DFT results

Crystal	Symmetry	System	Functional	Remark	Result
27R-CSi	-	-0.8% uniaxial strain along [11-20]	Vashishta (force field)	-	elastic strain energy 0.692 meV per atom; uniaxial tensile stress (negative in compression) -2.706 GPa
CaPd2As2	I4/mmm	-3% biaxial strain in the (001) plane	PET-OMat-S (machine-learned potential)	-	elastic strain energy 11.49 meV per atom; mean in-plane stress σ∥ (positive = tensile) -3.095 GPa
β-GaSe	P63/mmc	+2.4% biaxial strain in the (0001) plane, other dimensions held	CHGNet 0.3.0+D3(BJ) (machine-learned potential)	-	elastic strain energy 7.988 meV per atom; mean in-plane stress σ∥ (positive = tensile) 1.894 GPa
half-Heusler YNiBi	F-43m	-3% biaxial strain in the (001) plane	PBE	-	elastic strain energy 26.23 meV per atom; mean in-plane stress σ∥ (positive = tensile) -6.416 GPa
Mg4O8SnZr	P2/m, No. 10	+1.5% biaxial strain in the (001) plane	r2SCAN	-	elastic strain energy 4.067 meV per atom; mean in-plane stress σ∥ (positive = tensile) 4.054 GPa
ordered InP0.5As0.5	P-4m2, No. 115	+2% uniaxial strain along [001]	r2SCAN	-	elastic strain energy 1.895 meV per atom; uniaxial tensile stress (negative in compression) 1.165 GPa
AsGa3InP3	Cm, No. 8	-3% biaxial strain in the (001) plane, other dimensions held	GFN1-xTB (tight binding)	-	elastic strain energy 22.41 meV per atom; mean in-plane stress σ∥ (positive = tensile) -5.470 GPa
Zr2O3S	Pmm2	-1% biaxial strain in the (001) plane	PBE	-	elastic strain energy 2.225 meV per atom; mean in-plane stress σ∥ (positive = tensile) -1.997 GPa
LiNa3S4Zn2	Imm2, No. 44	+1.6% uniaxial strain along [100]	MACE-MPA-0 (machine-learned potential)	-	elastic strain energy 1.178 meV per atom; uniaxial tensile stress (negative in compression) 1.104 GPa
ordered Mg0.4Zn0.6O	Imm2, No. 44	-0.5% biaxial strain in the (001) plane	MACE-MPA-0 (machine-learned potential)	-	elastic strain energy 0.217 meV per atom; mean in-plane stress σ∥ (positive = tensile) -0.567 GPa
GeSiO4	C2	-4.5% uniaxial strain along [001], other dimensions held	PBE	-	elastic strain energy 6.783 meV per atom; uniaxial tensile stress (negative in compression) -2.919 GPa
AlTi	P-6m2, No. 187	-3% biaxial strain in the (0001) plane	PBEsol	doubtful	elastic strain energy 21.88 meV per atom